Simulation summary

| crystal | symmetry | case | method | remark | result |
|---|---|---|---|---|---|
| Co5GaS8 | F-43m | - | DFT (r2SCAN) | - | magnetic moment 0.0 μB per atom |
| orthorhombic Ca₃NbN₃ | #63 | - | r2SCAN shifted to the HSE06 gap | - | refractive index at 589 nm 2.22 |
| K2CdPb | Cmcm | - | r2SCAN+SOC | The undoped crystal's own electrons and holes change the coefficient by 10 μV/K or more up to 10¹⁸ per cm³ at 300 K, up to 10¹⁹ at 600 K and up to 10²⁰ at 900 K, and the second set's often at heavier doping and lower temperature too. Those values hang on the gap, and on giving electrons and holes the same relaxation time. r2SCAN usually makes a gap too narrow. HSE06 gives these bands a gap of 0.36 eV | undoped Seebeck coefficient (a, 300 K) 57 μV/K; undoped Seebeck coefficient (a, 600 K) 57 μV/K; undoped Seebeck coefficient (a, 900 K) 78 μV/K; undoped Seebeck coefficient (b, 300 K) 293 μV/K; undoped Seebeck coefficient (b, 900 K) 181 μV/K |
| orthorhombic La₆YMg₂ | #69 | - | DFT (r2SCAN) | - | field gradient Vzz (Y) 2.21 ×10²¹ V/m²; field gradient's asymmetry (Y) 0.04; field gradient Vzz (Mg) 0.10 ×10²¹ V/m²; field gradient's asymmetry (Mg) 0.15; quadrupole coupling size (Mg) 0.465 MHz; highest NQR line (Mg) 0.139 MHz |
| Bi3(TeO6)(BO3) | P63 | Pb on Bi's site, in the growth that favours it most | r2SCAN with HSE06 band edges | further charges may be stable | formation energy with Fermi level in mid gap 0.10 eV |
| tetragonal Li₂LaNpO₂Se₂ | #99 | - | DFT (r2SCAN) | - | band centre from the valence band top (filled shells, Np 5f) -0.21 eV |
| orthorhombic Rb₂CuMnS₄ | #70 | - | r2SCAN+rVV10 shifted to the HSE06 gap | - | onset of direct absorption at 10 per μm 1.09 eV |
| tetragonal MnAu₂ | #139 | - | r2SCAN+SOC | - | orbital moments (spins along a, Mn) -0.012 μB |
| BaLaZnAmO5 | Fmmm | - | DFT (r2SCAN) | - | theoretical band gap 0.5 eV |
| monoclinic TiNb₂O₇ | #8 | - | r2SCAN+SOC | The holes are so heavy that they may hop rather than move in bands, which the calculation assumes | undoped conductivity over relaxation time (900 K) 8.4e-05 ×10¹⁸ per Ω m s |
| I-42d CuGaS2(101) on I-42d ZnGeP2(101), fit 2 | - | - | r2SCAN+rVV10 | this method missed its lab check | valence offset (film less substrate) -0.14 eV; conduction offset (film less substrate) -0.25 eV |
| P4/mmm Sr₂Nb₅O₉(001)/Pn3̄m SiC₂N₄(100) interface | - | - | r2SCAN+rVV10 | this method failed a lab check: work of separation | work of separation 0.54 J/m² |